DFT results

rev-vdW-DF2 predicts that the band of the rock of PH2 bonded to Si (one mode per cell) at the reacting site after the step PH3(g) → PH2* + H* (at the two atoms of one dimer (bare Si and bare C)) on clean (2 × 1) Si(001) surface (2.4 nm² per periodic cell) (remark: not checked against measurements; the product may have lower forms) has an infrared intensity (per cell, field normal to the surface) of 0.2 km/mol. r²SCAN+rVV10 gives the band of the antisymmetric deformation of CH3 bonded to Pt (6 modes per cell) at the reacting site after the step Pt(MeCp)Me3 → C9H15Pt* + H* (Pt(MeCp)Me3 dissociates at a C-H bond of the ring's methyl) on Ir(111), with a quarter layer of O in fcc hollows (2×2) (1.0 nm² per periodic cell) (remark: not checked against measurements; the product may have lower forms) an infrared intensity (per cell, field normal to the surface) of 8.0 km/mol. DFT-PBEsol gives the band of the symmetric C-H stretch of CH3 bonded to C (2 modes per cell) at the reacting site before the step O-H* + O-SiH2(NEt2)* → (O)2SiH2* + HNEt2 (earlier: SiH2(NEt2)2 binds at O-H and loses NEt2 as HNEt2) on OH-terminated amorphous InGaZnO4 (6.9 OH nm⁻²) (1.2 nm² per periodic cell) (remark: not checked against measurements; one small patch, and a learned potential made the glass) an infrared intensity (per cell, field normal to the surface) of 10 km/mol. r²SCAN+rVV10 predicts that the band of the O-H stretch of hydrogen-bonded OH bonded to Si (one mode per cell) at the reacting site after the step Ta-O-H* + HfCl4 → Ta-O-HfCl3* + HCl (earlier: TaCl5 binds at O-H and loses Cl as HCl, then H2O replaces the grafted group's Cl with OH, releasing HCl (four times)) on α-cristobalite SiO2(101) surface with 4.9 single silanol groups per nm² (1.6 nm² per periodic cell) (remark: not checked against measurements; the product may have lower forms) has an infrared intensity (per cell, field normal to the surface) of 200 km/mol. DFT-PBEsol predicts that the band of the Al-N stretch of N bonded to Al and two C (one mode per cell) at the reacting site after the step Hf(NMe2)4 → Hf(NMe2)3* + NMe2* on bare AlN(10-10) surface (0.9 nm² per periodic cell) (remark: not checked against measurements; the product may have lower forms; less sure, as it couples to atoms that were held; rough, from few k-points) has an infrared intensity (per cell, summed over both in-plane directions) of 130 km/mol. r²SCAN+rVV10 predicts that the band of the wag of CH2 bonded to C and two Ru (the lower in wavenumber of 2 such; one mode per cell) at the reacting site after the step Et* → CH2=CH2* + H* (earlier: Et is adsorbed alone) on bare Ru(0001) surface (1.0 nm² per periodic cell) (remark: not checked against measurements; the product may have lower forms) has an infrared intensity (per cell, field normal to the surface) of 0.7 km/mol. DFT-PBEsol predicts that the band of the skeletal bend at O bonded to Al, C and two Mo (mixed with the rock of CH3 bonded to C; one mode per cell) at the reacting site after the step AlMe2(OiPr) → AlMe(OiPr)* + Me* on bare Mo(110) surface (1.1 nm² per periodic cell) (remark: not checked against measurements; the product may have lower forms) has an infrared intensity (per cell, field normal to the surface) of 1.4 km/mol. DFT-PBEsol predicts that the band of the O-H stretch of hydrogen-bonded OH bonded to Si (4 modes per cell) at the reacting site before the step O-H* + Hf(NMe2)4 → O-Hf(NMe2)3* + HNMe2 on β-Si3N4(0001) with OH and NH coverages of 6.0 and 6.0 nm⁻² (1.5 nm² per periodic cell) (remark: not checked against measurements) has an infrared intensity (per cell, field normal to the surface) of 59 km/mol. rev-vdW-DF2 predicts that the band of the O-H stretch of OH bonded to three La (one mode per cell) at the reacting site after the step O-H* + HfCl4 → O-HfCl3* + HCl on hydroxylated hexagonal La2O3(0001) with 10.0 × 10¹⁴ OH per cm² (1.2 nm² per periodic cell) (remark: not checked against measurements; one of several forms of this termination; the product may have lower forms) has an infrared intensity (per cell, field normal to the surface) of 15 km/mol. DFT-PBEsol gives the band of the bend of OH bonded to three Al (the lower in wavenumber of 2 such; one mode per cell) at the reacting site after the step O-SiMe3* + AlMe3 → O-AlMe2* + SiMe4 (earlier: SiMe3(NMe2) binds at O-H and loses NMe2 as HNMe2) on OH-terminated α-Al2O3(0001) with 15.3 bridging OH nm⁻² (1.4 nm² per periodic cell) (remark: not checked against measurements; the product may have lower forms; less sure, as it couples to atoms that were held; rough, from few k-points) an infrared intensity (per cell, summed over both in-plane directions) of 280 km/mol. DFT-PBEsol gives the band of the O-H stretch of hydrogen-bonded OH bonded to two Hf (the 3rd highest in wavenumber of 3 such; one mode per cell) at the reacting site after the step O-H* + TaCl5 → O-TaCl4* + HCl on hydroxylated monoclinic HfO2(-111), with 2.3 terminal OH and 2.3 bridging OH per nm² (1.3 nm² cell) (remark: not checked against measurements; the product may have lower forms; rough, from few k-points) an infrared intensity (per cell, summed over both in-plane directions) of 2800 km/mol.